Calculated properties

[ωB97M-V//ωB97X-D3(BJ)] breakup of the free negative ion CF2Br2⁻ into CF2Br⁻ and Br fragments (remark: not checked against measurements): fragmentation energy at 0 K = 1.53 eV
[ωB97M-V//ωB97X-D3(BJ)] gas-phase dissociation GaMe2(NMe3)⁺ → GaMe(NMe3) + CH3⁺ (remark: not checked against measurements): fragmentation energy at 0 K = 6.70 eV
[ωB97M-V//ωB97X-D3(BJ)] gas-phase elimination of the OH⁻ anion from HfF3(OH)⁻ to leave HfF3 (remark: not checked against measurements): fragmentation energy at 0 K = 4.10 eV
[ωB97M-V//ωB97X-D3(BJ)] gas-phase dissociation AlMe(tBu)⁻ → Al(tBu) + CH3⁻ (remark: not checked against measurements): fragmentation energy at 0 K = 2.84 eV
[ωB97M-V//ωB97X-D3(BJ)] gas-phase dissociation SiH2(iPr)⁻ → SiH2⁻ + iPr (remark: not checked against measurements): fragmentation energy at 0 K = 2.66 eV
[ωB97M-V//ωB97X-D3(BJ)] reaction SiFCl2⁺(g) → SiFCl⁺(g) + Cl(g) (remark: not checked against measurements): fragmentation energy at 0 K = 4.68 eV
[ωB97M-V//ωB97X-D3(BJ)] the gas-phase dissociation WHCl4⁺ → WCl4 + H⁺ (remark: not checked against measurements): fragmentation energy at 0 K = 6.96 eV
[ωB97M-V//ωB97X-D3(BJ)] CO neutral loss (W(CO)2(NO)⁻ → W(CO)(NO)⁻, gas phase) (remark: not checked against measurements; a ground state's spin is unsure; spin-contaminated): fragmentation energy at 0 K = 1.87 eV
[ωB97M-V//ωB97X-D3(BJ)] NCO neutral loss (SnCl3(NCO)⁻ → SnCl3⁻, gas phase) (remark: not checked against measurements): fragmentation energy at 0 K = 1.90 eV
[ωB97M-V//ωB97X-D3(BJ)] gas-phase dissociation SnH2(iPr)⁺ → SnH2 + iPr⁺ (remark: not checked against measurements): fragmentation energy at 0 K = 1.73 eV
[ωB97M-V//ωB97X-D3(BJ)] gas-phase dissociation GaMe(SiMe3)⁻ → Ga(SiMe3) + CH3⁻ (remark: not checked against measurements): fragmentation energy at 0 K = 2.85 eV
[ωB97M-V//ωB97X-D3(BJ)] gas-phase dissociation BMe(NEtMe)⁻ → B(NEtMe) + CH3⁻ (remark: not checked against measurements; more diffuse functions might bind the anion more; the ion is at best metastable): fragmentation energy at 0 K = 2.71 eV
[ωB97M-V//ωB97X-D3(BJ)] breakup of the free negative ion MoSCl4⁻ into MoCl4⁻ and S fragments (remark: not checked against measurements; unsure, as CCSD(T) disagrees): fragmentation energy at 0 K = 3.80 eV
[ωB97M-V//ωB97X-D3(BJ)] gas-phase dissociation FeMe2⁻ → FeMe⁻ + CH3 (remark: not checked against measurements): fragmentation energy at 0 K = 2.82 eV
[ωB97M-V//ωB97X-D3(BJ)] RhCl2(OH)⁺ → OH⁺ + RhCl2 (gas phase) (remark: not checked against measurements): fragmentation energy at 0 K = 5.12 eV
[ωB97M-V//ωB97X-D3(BJ)] MoF2Cl4⁺ → Cl⁺ + MoF2Cl3 in the gas phase (remark: not checked against measurements; far from the other functionals): fragmentation energy at 0 K = 3.88 eV